Relaxed structures from a DFT study of Si on Hf's site near the interface of amorphous HfO2 on amorphous In3GaZn2O8

They can include metastable forms and reference structures, such as a clean host or a free molecule. Learned potentials proposed many of the starting structures, and made any amorphous part.

A periodic cell (Ga10Hf39In30O160SiZn20, charge -1, net moment 1 μB), relaxed in HSE06:
260
Lattice="11 0 0 0 11 0 0 0 26.6804" pbc="T T T"
O 4.354 5.736 0.305
In 1.734 9.207 0.27
O 5.041 0.004 0.521
O 3.504 8.256 0.699
Ga 0.829 4.051 0.751
O 10.489 5.351 0.884
In 9.633 1.804 0.955
Zn 5.052 1.865 1.114
O 0.446 7.719 1.084
O 7.031 5.292 1.41
Zn 6.906 7.38 1.413
O 7.429 9.652 1.446
O 8.866 7.334 1.511
In 9.606 9.379 1.786
O 0.586 2.561 1.89
O 0.695 10.169 1.881
In 1.879 0.918 1.964
O 1.938 5.045 1.959
In 4.84 9.511 1.969
In 3.668 6.5 2.083
Zn 7.213 0.386 2.316
In 8.897 5.267 2.345
O 3.548 2.137 2.438
Ga 0.75 6.443 2.413
O 9.227 0.393 2.473
O 6.445 2.274 2.491
Zn 5.945 4.129 2.462
O 5.385 7.615 2.734
O 9.166 3.205 2.766
O 3.102 10.391 2.93
Zn 3.021 3.802 3.296
O 2.135 7.351 3.26
O 4.596 5.035 3.442
O 10.487 5.972 3.645
O 5.758 10.695 3.551
In 1.515 9.234 3.718
Zn 4.198 0.834 3.858
O 10.241 9.088 3.874
Zn 7.755 2.447 3.963
In 10.982 3.362 4.01
O 7.878 5.651 4.225
O 0.648 1.294 4.296
In 9.927 0.116 4.523
In 5.734 6.61 4.662
In 9.213 7.398 4.684
O 1.831 4.005 4.77
O 7.989 0.696 4.94
O 7.249 8.114 4.892
In 6.613 9.956 5.353
O 3.449 1.332 5.51
O 9.779 3.724 5.649
O 7.037 3.13 5.665
O 3.806 6.949 5.691
Ga 8.062 4.69 5.848
O 1.82 9.319 5.766
In 2.561 5.308 6.214
In 1.5 1.161 6.256
O 6.288 5.543 6.349
O 4.718 9.743 6.364
O 10.622 0.068 6.539
Ga 3.326 8.504 6.546
O 9.875 7.965 6.559
Ga 4.231 0.443 6.934
In 7.601 1.473 6.934
Zn 5.47 3.638 6.866
Zn 0.287 9.212 6.996
O 7.423 10.414 7.23
O 5.54 1.621 7.41
O 3.788 4.294 7.489
O 8.773 5.363 7.45
O 0.989 5.571 7.493
In 10.552 4.021 7.652
O 2.709 0.343 7.942
O 0.816 2.289 7.93
Ga 9.114 7.095 7.943
O 9.038 2.357 8.08
Zn 6.357 6.103 8.164
O 2.781 8.166 8.279
In 10.275 0.637 8.575
O 7.502 7.626 8.744
O 6.284 4.136 8.79
O 0.437 9.828 8.886
Zn 1.436 6.79 8.987
In 6.998 9.74 9.116
O 10.358 7.083 9.306
Zn 5.393 1.402 9.419
Zn 2.122 1.976 9.357
In 4.268 4.539 9.522
In 2.566 9.839 9.555
O 4.989 10.467 9.601
In 7.979 3.429 9.727
O 7.256 1.313 9.752
O 10.011 4.295 9.759
O 5.247 6.486 9.832
O 9.003 10.096 9.785
O 3.96 2.53 9.905
O 2.647 5.752 10.248
Ga 10.462 8.865 10.291
O 10.4 1.248 10.543
O 1.235 8.117 10.743
O 2.295 0.508 10.787
Ga 9.754 5.957 10.774
In 6.986 7.129 10.955
O 7.956 5.323 11.054
O 1.63 3.039 11.173
In 3.809 7.225 11.187
O 6.603 9.146 11.212
In 8.486 0.654 11.264
O 9.125 7.713 11.369
In 10.582 3.122 11.499
O 3.534 9.194 11.536
Ga 5.106 10.215 11.55
O 8.482 2.802 11.767
Zn 0.722 0.475 11.884
In 3.523 2.018 11.943
O 4.033 4.152 12.121
In 2.023 4.884 12.082
O 10.874 5.286 12.124
O 5.386 0.972 12.244
O 10.767 9.784 12.188
O 5.476 6.755 12.591
In 1.302 8.387 12.812
Zn 7.93 4.291 12.878
O 2.663 6.734 13.137
O 8.137 10.824 13.098
O 10.724 1.695 13.177
In 9.125 8.772 13.151
Ga 4.971 5.111 13.344
O 2.482 1.168 13.593
O 5.093 9.97 13.671
O 6.33 4.018 13.898
O 1.276 4.066 13.89
O 10.735 7.543 13.915
Zn 5.804 8.175 13.93
O 8.884 5.457 14.021
Hf 6.303 0.511 14.243
Hf 10.83 5.566 14.338
Zn 3.288 10.5 14.346
Zn 9.598 0.678 14.386
O 7.643 8.2 14.36
Hf 1.082 2.223 14.66
O 2.121 8.904 14.735
O 4.22 5.34 15.022
O 5.045 1.885 15.102
Hf 3.108 7.045 15.334
O 0.302 0.294 15.434
O 8.03 0.814 15.389
O 10.232 3.504 15.449
Zn 8.05 6.601 15.368
O 4.873 8.023 15.656
O 1.456 6.016 15.836
Hf 5.737 3.87 15.884
O 5.894 10.749 16.182
O 2.232 2.393 16.266
O 10.04 5.96 16.341
O 3.03 10.777 16.309
O 6.745 5.524 16.39
Hf 1.181 9.95 16.6
O 7.031 2.748 16.797
Si 9.9 4.378 16.766
Hf 4.382 1.109 16.903
O 7.706 7.863 17.058
Hf 5.901 8.88 17.162
O 10.917 8.347 17.329
Hf 7.787 1.006 17.369
O 4.401 3.36 17.394
O 2.644 7.729 17.361
O 9.582 10.632 17.605
O 0.242 4.076 17.683
Hf 0.875 6.567 17.724
O 8.784 4.479 17.932
Hf 2.192 3.267 17.986
Hf 7.11 5.995 18.3
Hf 9.084 8.786 18.275
O 5.905 1.14 18.426
O 9.281 1.947 18.382
O 5.429 7.348 18.443
O 4.56 9.815 18.479
O 7.298 9.99 18.506
O 1.29 10.685 18.473
O 3.382 1.728 18.697
O 2.248 5.161 18.766
O 0.941 2.12 19.204
O 6.036 4.722 19.223
Hf 10.503 0.493 19.267
Hf 3.668 8.091 19.336
O 8.423 7.127 19.441
Hf 5.296 2.928 19.462
Hf 10.1 3.567 19.469
O 10.734 5.845 19.482
O 1.519 7.664 19.698
O 10.048 9.435 19.976
Hf 5.931 10.632 20.025
Hf 2.513 0.625 20.143
O 6.873 2.417 20.526
O 8.66 4.48 20.559
Hf 1.55 5.735 20.65
O 3.654 6.545 20.662
O 2.74 9.644 20.701
O 4.548 0.972 20.765
O 9.86 1.908 20.782
O 5.104 8.985 20.904
O 0.663 0.123 21.042
O 4.322 3.646 21.119
O 0.459 3.986 21.077
Hf 9.347 6.281 21.074
Hf 0.728 9.02 21.187
O 7.376 10.591 21.361
O 2.331 1.9 21.744
O 0.14 6.951 21.864
Hf 7.57 3.467 22.003
Hf 0.354 2.109 22.126
O 8.111 7.548 22.068
Hf 4.418 5.455 22.217
O 6.436 5.164 22.355
O 2.287 5.591 22.537
Hf 3.934 9.092 22.582
Hf 8.254 9.467 22.64
Hf 4.198 2.104 22.657
O 1.996 8.523 22.804
O 10.267 9.362 22.789
O 8.878 5.235 22.982
O 4.205 10.993 23.121
O 6.241 2.337 23.233
O 8.943 2.564 23.299
O 4.824 7.324 23.254
O 4.073 4.011 23.621
O 0.629 0.647 23.732
O 0.462 3.224 23.835
Hf 7.302 6.53 23.762
Hf 1.383 6.834 23.82
O 7.312 8.587 24.225
O 8.637 10.859 24.227
O 3.246 1.802 24.569
Hf 9.733 4.191 24.562
Hf 7.565 1.66 24.662
Hf 10.535 10.213 24.689
O 3.784 9.157 24.829
O 6.153 0.155 24.923
O 10.973 5.875 24.886
O 5.804 5.774 24.984
O 2.843 6.27 25.028
O 0.617 8.474 25.227
Hf 4.14 0.078 25.267
Hf 1.188 1.864 25.282
O 8.491 6.169 25.391
O 8.037 3.477 25.465
Hf 3.853 4.295 25.589
Hf 4.53 7.355 25.576
Hf 7.323 9.86 26.051
O 10.852 0.536 26.186
O 10.597 3.084 26.193
O 9.319 9.112 26.189
O 2.166 3.49 26.278
Zn 6.751 4.631 26.307
Hf 10.057 7.08 26.347
O 5.269 3.153 26.389
O 2.383 0.261 26.491
O 6.085 8.266 26.515
O 7.976 0.927 26.597

A periodic cell (Ga20Hf79In60O320SiZn40, charge +4), relaxed in HSE06:
520
Lattice="11 11 0 -11 11 0 0 0 26.6804" pbc="T T T"
O 4.339 5.758 0.317
In 1.721 9.236 0.281
O 4.357 16.785 0.332
In 1.722 20.258 0.3
O -5.919 11.009 0.512
O 5.054 11.016 0.53
O -7.515 8.295 0.719
O 3.486 8.276 0.71
Ga 0.817 15.086 0.747
Ga 0.83 4.077 0.761
O -0.5 5.387 0.906
In -1.378 12.832 0.95
O -0.515 16.39 0.894
In -1.356 1.82 0.972
O 0.414 7.772 1.117
Zn -5.911 12.875 1.1
Zn 5.061 12.881 1.106
O 0.405 18.778 1.101
O -3.973 5.306 1.43
Zn -4.099 7.387 1.43
Zn 6.894 7.394 1.436
O -3.969 16.298 1.413
O -3.569 9.697 1.483
O 7.448 9.666 1.466
O -2.151 18.35 1.528
O -2.144 7.361 1.563
In -1.396 9.406 1.798
In -1.375 20.392 1.804
O 0.598 2.588 1.912
O 0.692 10.205 1.9
O 0.587 13.592 1.894
O 0.71 21.205 1.929
O 1.937 5.057 1.98
In -6.14 9.52 1.971
In 4.834 9.52 1.972
In -9.103 11.944 1.964
In 1.881 11.943 1.955
O 1.928 16.075 1.958
In 3.659 6.513 2.1
In 3.665 17.526 2.107
In -2.105 5.272 2.343
Zn 7.215 11.399 2.307
In -2.107 16.278 2.35
Ga 0.736 6.458 2.41
Zn -3.778 11.403 2.381
O -7.432 13.152 2.423
O 3.55 13.151 2.428
Ga 0.738 17.475 2.406
O -1.761 11.423 2.485
O 9.241 11.404 2.488
O -4.561 13.277 2.525
O 6.443 13.279 2.503
Zn -5.056 15.131 2.455
Zn 5.937 15.129 2.456
O -1.827 3.211 2.772
O -5.619 7.626 2.771
O 5.372 7.625 2.754
O -1.832 14.218 2.766
O -7.884 10.406 2.946
O 3.101 10.409 2.925
Zn 3.026 3.809 3.285
O 2.122 7.361 3.264
Zn 3.014 14.82 3.258
O 2.128 18.363 3.268
O 4.603 5.036 3.444
O 4.596 16.038 3.449
O -5.238 10.688 3.585
O 5.761 10.704 3.551
O -0.517 16.996 3.645
O -0.503 5.957 3.657
In 1.521 9.248 3.702
Zn -6.774 11.862 3.834
Zn 4.204 11.85 3.842
In 1.559 20.245 3.761
O -0.76 9.097 3.885
O -0.725 20.098 3.903
In -0.008 3.38 4
Zn 7.77 13.419 3.953
Zn -3.226 13.459 3.974
In -0.009 14.348 3.992
O -3.102 5.636 4.232
O -3.112 16.634 4.234
O 0.654 1.301 4.313
O 0.653 12.28 4.296
In -1.07 11.118 4.524
In 9.95 11.119 4.531
In -5.246 6.578 4.668
In 5.747 6.588 4.659
In -1.778 7.385 4.671
O 1.834 14.986 4.746
In -1.775 18.397 4.681
O 1.849 3.957 4.782
O -3.739 8.087 4.917
O 7.265 8.099 4.862
O -3.007 11.679 4.941
O 8.012 11.662 4.937
In 6.615 9.934 5.325
In -4.38 9.927 5.362
O -7.537 12.329 5.489
O 3.452 12.32 5.502
O -1.214 14.67 5.634
O -1.204 3.678 5.653
O 3.809 6.903 5.683
O 1.83 9.301 5.749
O -3.948 14.11 5.677
O 7.069 14.075 5.66
Ga -2.915 4.643 5.832
O -9.14 9.187 5.827
Ga -2.922 15.668 5.846
O 3.838 17.885 5.752
In 2.579 5.263 6.222
In 1.508 12.129 6.245
In 2.589 16.235 6.208
O -4.698 5.463 6.325
O 4.722 9.703 6.329
In -9.48 12.225 6.252
O -4.694 16.527 6.348
O -6.268 9.705 6.39
O -1.099 7.915 6.547
Ga 3.331 8.466 6.52
O -0.369 11.033 6.53
O 10.684 11.033 6.545
Ga -7.619 8.431 6.618
O -1.129 18.937 6.565
Zn 5.489 14.564 6.817
Ga -6.75 11.429 6.891
Ga 4.235 11.4 6.901
In -3.386 12.447 6.934
In 7.621 12.42 6.931
Zn -5.503 14.615 6.871
Zn 0.3 9.173 6.974
Zn 0.293 20.169 6.99
O -3.572 10.387 7.236
O 7.437 10.358 7.201
O -2.225 5.316 7.449
O -5.441 12.588 7.407
O 5.559 12.553 7.394
O -2.192 16.312 7.442
O 3.815 4.255 7.494
O 0.999 5.499 7.491
O 3.807 15.186 7.461
O 1.004 16.503 7.471
In -0.464 3.976 7.674
In -0.454 14.961 7.652
O 0.827 2.276 7.944
Ga -1.845 7.045 7.937
O 2.714 11.297 7.911
O -8.271 11.353 7.895
O 0.82 13.246 7.92
Ga -1.888 18.048 7.937
O -1.943 2.28 8.089
Zn -4.528 5.986 8.136
O -1.95 13.312 8.087
Zn -4.658 17.083 8.155
O 2.798 8.11 8.258
O -8.049 8.089 8.438
In -0.728 11.576 8.565
In 10.311 11.562 8.575
O -3.459 7.548 8.738
O 7.517 7.567 8.752
O 6.341 15.022 8.791
O -4.671 15.116 8.811
O 0.441 9.764 8.872
O 0.527 20.73 8.906
Zn 1.456 6.713 8.973
Zn 1.374 17.658 8.987
In -3.981 9.628 9.095
In 7.031 9.694 9.089
O -0.596 7.006 9.297
Zn 2.135 12.915 9.324
O -0.635 18.014 9.291
Zn -5.585 12.34 9.408
Zn 5.407 12.31 9.395
Zn -8.893 13.036 9.393
In 4.306 4.491 9.525
In 2.594 9.793 9.516
In -8.36 9.939 9.481
In 4.323 15.421 9.48
O -5.996 10.408 9.607
O 4.976 10.38 9.579
O -5.695 6.365 9.735
O 9.067 10.015 9.729
In -3.004 3.291 9.764
O -1.022 4.222 9.798
O 5.252 6.449 9.816
O -2 10.049 9.766
O 7.27 12.167 9.754
O -3.733 12.319 9.802
In -3.002 14.373 9.765
O -0.982 15.245 9.803
O 3.975 13.44 9.903
O -7.01 13.487 9.908
O 2.673 16.598 10.197
O 2.66 5.662 10.257
Ga -0.526 8.788 10.251
Ga -0.494 19.774 10.283
O -0.581 1.19 10.527
O -0.614 12.191 10.528
In -7.281 7.336 10.619
O 1.322 8.04 10.714
O 2.282 11.449 10.734
Ga -1.253 5.883 10.776
O -8.687 11.509 10.769
Ga -1.215 16.908 10.795
O 1.261 18.844 10.783
In -4.07 7.015 11.016
In 6.987 7.074 10.963
In 3.753 7.221 11.092
O 1.632 3 11.181
O -3.049 5.244 11.196
O -4.393 9.045 11.172
O 6.649 9.099 11.158
O 1.621 13.958 11.196
O -3.008 16.283 11.179
O -1.886 7.636 11.293
In 8.539 11.528 11.258
In -2.507 11.581 11.274
O -1.845 18.654 11.357
O -7.493 9.139 11.497
Ga 5.149 10.134 11.52
In -0.404 14.02 11.549
In -0.41 3.035 11.577
O 3.552 9.169 11.583
Ga -5.872 10.118 11.569
O -2.515 2.666 11.791
Zn 0.713 11.35 11.81
Zn -10.255 11.374 11.849
O -2.478 13.731 11.842
In -7.42 12.947 11.933
In 3.52 12.909 11.925
In 2.029 4.802 12.106
O -0.246 9.665 12.091
In 2.034 15.79 12.056
O -0.191 20.662 12.101
O 4.049 4.069 12.168
O -0.157 5.23 12.164
O 5.4 11.889 12.239
O 3.986 15.021 12.177
O -0.17 16.199 12.215
O -5.557 11.889 12.259
O -5.811 6.764 12.475
O 5.37 6.787 12.523
In 1.279 8.303 12.779
In 1.293 19.29 12.804
Zn -3.019 4.179 12.916
Zn -2.937 15.269 12.897
O 8.075 10.66 13.05
O -0.142 1.549 13.148
In -1.936 8.712 13.052
O -2.858 10.701 13.107
In -1.902 19.753 13.131
O 2.575 6.596 13.202
O -0.241 12.48 13.171
Ga 4.979 5.144 13.274
Ga 4.9 16.127 13.27
O 2.563 11.969 13.55
O 2.138 17.41 13.468
O -5.817 9.851 13.621
O -8.329 12.059 13.596
O 5.218 9.863 13.686
O 1.233 3.966 13.942
O -0.35 7.478 13.853
Zn -5.236 8.014 13.919
O 6.327 15.154 13.857
O -4.513 15.315 13.877
O -3.368 7.683 14.042
Zn 5.866 8.053 13.973
O 1.216 14.855 14.001
O -0.385 18.492 13.979
O -3.291 18.654 14.136
Hf -4.652 11.423 14.225
Hf 6.363 11.447 14.152
Zn 3.357 10.319 14.269
Zn -7.615 10.385 14.317
Hf 0.163 16.608 14.34
O -1.857 4.6 14.415
Hf -0.071 5.567 14.356
Zn -1.3 11.486 14.522
O -8.762 8.797 14.635
Hf 1.122 12.934 14.645
Hf 1.222 2.082 14.678
O 2.165 8.767 14.654
Zn 9.78 11.831 14.655
O -1.739 15.668 14.674
O 4.335 5.311 15.034
O 4.22 16.32 15.023
O 5.206 12.916 15.148
O -5.654 13.018 15.138
Hf 3.081 6.995 15.324
O 8.06 11.634 15.343
O -10.525 11.04 15.37
O 0.421 10.978 15.408
O -2.947 11.534 15.442
Hf 3.064 18.016 15.384
Zn -2.782 6.711 15.55
O -0.525 2.516 15.659
O -6.162 7.983 15.662
O 4.847 7.976 15.662
Zn -2.839 17.658 15.663
O 1.448 5.92 15.821
O -0.601 13.57 15.765
Hf 5.751 14.925 15.796
Hf -5.166 15.003 15.804
Si -1.794 14.607 15.952
O 1.337 17.069 15.968
O -5.242 10.737 16.095
O -1.035 5.969 16.236
O 5.934 10.759 16.16
O 2.456 13.152 16.184
O -8.491 13.472 16.22
O -3.261 13.981 16.241
O 3.169 10.594 16.25
O -7.905 10.808 16.267
Hf -1.755 3.896 16.439
O -4.157 5.506 16.399
O 7.426 13.903 16.442
Hf -9.633 9.866 16.635
O -4.111 16.495 16.636
Hf 1.347 9.72 16.68
Hf 4.389 12.049 16.841
Hf -6.643 12.278 16.821
O -1.187 16.984 16.866
O -3.367 7.972 17.05
O 7.529 8.019 17.053
Hf -5.199 8.957 17.157
Hf 5.718 9.003 17.152
O 2.436 7.856 17.271
Hf 7.78 11.998 17.292
O -1.495 15.636 17.297
O 2.487 18.927 17.307
O -0.278 19.426 17.293
O -0.231 8.32 17.37
Hf -3.118 11.994 17.37
O -6.256 14.442 17.374
O 4.452 14.434 17.366
O 0.118 4.162 17.609
Hf 0.598 6.427 17.634
O -1.493 10.743 17.682
O 9.412 10.747 17.67
Hf 2.392 14.14 17.802
Hf 0.702 17.782 17.823
Hf 1.991 3.358 17.914
O 0.872 15.555 17.995
O -1.751 2.147 18.214
O -2.376 4.723 18.203
O -5.011 12.322 18.245
Hf -3.928 6.058 18.349
O 5.974 12.309 18.307
O -1.749 13.143 18.345
Hf -2.054 19.882 18.329
O -5.699 7.435 18.436
O 5.192 7.45 18.442
Hf -1.975 8.851 18.351
O -6.488 9.932 18.506
O 4.459 9.968 18.509
O 7.174 10.033 18.541
O -3.764 10.095 18.475
O -9.747 10.733 18.45
O 1.326 10.665 18.474
Hf -4.225 17.267 18.465
O 2.163 5.219 18.705
O 3.456 12.706 18.67
O -7.63 12.922 18.651
O 2.053 16.111 18.68
O 0.963 13.175 18.996
O 0.895 2.168 19.123
Hf -0.536 0.62 19.221
Hf -0.455 11.594 19.232
O 5.943 15.804 19.253
Hf -0.971 3.73 19.441
Hf -7.342 8.208 19.416
Hf 3.501 8.22 19.424
Hf -0.753 14.684 19.41
O -4.943 15.795 19.402
O -2.707 18.183 19.45
O -0.331 5.916 19.51
O -2.662 7.248 19.505
Hf -5.753 13.982 19.457
Hf 5.313 13.979 19.513
O -0.326 16.94 19.531
O 1.477 18.737 19.688
O 1.464 7.768 19.778
O -0.973 9.539 19.993
Hf -5.098 10.722 20.011
O -1.001 20.491 19.96
Hf 5.9 10.684 20.065
Hf -8.517 11.723 20.073
Hf 2.531 11.657 20.147
O -2.305 15.489 20.424
O -4.158 13.391 20.479
O 6.882 13.485 20.548
Hf 1.512 5.808 20.641
O 3.61 6.605 20.631
O 3.539 17.482 20.568
O -1.175 1.988 20.692
O -2.327 4.549 20.705
O -8.316 9.749 20.713
O -6.484 12.056 20.686
O -1.059 13.025 20.696
O 2.708 9.723 20.778
O 4.551 12.049 20.765
Hf 1.48 16.856 20.778
O -5.964 9.04 20.888
O 5.049 9.042 20.894
O 0.466 4.03 21.034
O -10.391 11.219 20.986
O 0.653 11.21 21.01
O 0.543 15.024 21.013
Hf -1.709 6.371 21.142
O -6.718 14.702 21.122
O 4.306 14.684 21.146
Hf -1.728 17.317 21.095
Hf 0.67 9.094 21.241
Hf 0.666 20.14 21.2
O -3.699 10.606 21.376
O 7.328 10.633 21.399
O -8.705 12.944 21.708
O 2.318 12.943 21.725
O 0.097 7 21.895
Hf -3.445 14.492 21.924
O 0.082 18.001 21.876
Hf 0.308 2.18 22.092
Hf -3.47 3.538 22.062
O -2.948 7.616 22.126
Hf 0.35 13.135 22.146
O -2.934 18.606 22.073
Hf 4.395 5.5 22.203
Hf 4.383 16.505 22.228
O -4.574 16.2 22.329
O -4.606 5.235 22.392
O 2.266 5.655 22.521
Hf 3.914 9.13 22.636
Hf -7.117 9.177 22.611
Hf -6.837 13.176 22.649
O 2.254 16.683 22.6
Hf -2.808 9.533 22.693
Hf 8.218 9.517 22.68
Hf 4.18 13.159 22.689
O 1.972 8.57 22.84
O -0.783 9.416 22.808
O 1.951 19.587 22.787
O -0.761 20.424 22.786
O -2.134 16.264 22.916
O -2.164 5.323 23.065
O 4.199 11.038 23.129
O -6.805 11.075 23.11
O -6.269 7.379 23.225
O 4.837 7.358 23.243
O -4.77 13.391 23.178
O -2.07 13.608 23.233
O -2.071 2.611 23.296
O 6.21 13.382 23.266
O 4.059 4.067 23.614
O 4.041 15.077 23.636
O 0.597 0.701 23.719
O 0.6 11.691 23.732
O 0.441 3.276 23.822
Hf -3.725 6.591 23.82
Hf 1.36 6.868 23.837
O 0.456 14.275 23.824
Hf -3.745 17.567 23.759
Hf 1.368 17.934 23.904
O -2.381 10.921 24.243
O 7.282 8.621 24.251
O -3.756 8.654 24.274
O 8.623 10.903 24.251
Hf -1.282 15.238 24.537
Hf -1.273 4.226 24.58
Hf -3.457 12.716 24.631
O 3.226 12.839 24.574
O -7.777 12.865 24.564
Hf -0.494 10.255 24.719
Hf 7.551 12.697 24.688
Hf -0.477 21.269 24.702
O -7.234 9.225 24.828
O 3.789 9.192 24.841
O -0.06 5.922 24.91
O -4.866 11.228 24.914
O 6.145 11.198 24.941
O -0.053 16.926 24.89
O -5.243 5.839 25
O 5.782 5.805 24.994
O 2.832 6.309 25.028
O 2.808 17.344 25.098
O 0.59 8.516 25.249
O 0.619 19.538 25.243
Hf 1.176 1.916 25.266
Hf -6.868 11.147 25.268
Hf 4.135 11.117 25.279
Hf 1.178 12.911 25.285
O -2.974 14.526 25.421
O -2.525 17.193 25.36
O -2.979 3.522 25.469
O -2.564 6.243 25.47
Hf 3.847 4.326 25.592
Hf -6.493 7.422 25.61
Hf 4.515 7.382 25.605
Hf 3.845 15.356 25.617
Hf -3.72 9.939 26.099
Hf 7.306 9.891 26.082
O -0.134 0.568 26.201
O -0.411 3.113 26.207
O -1.713 9.165 26.214
O -0.146 11.58 26.203
O -0.422 14.13 26.184
O -1.694 20.142 26.199
O 2.153 3.531 26.275
Zn -4.257 4.686 26.312
O 2.156 14.529 26.279
Zn -4.253 15.659 26.303
Hf -0.967 7.125 26.371
O -5.733 14.173 26.381
O 5.255 14.2 26.407
Hf -0.984 18.112 26.363
O -8.604 11.31 26.514
O 2.381 11.291 26.503
O -4.95 8.322 26.582
O 6.067 8.297 26.553
O -3.042 11.992 26.593
O 7.971 11.965 26.624
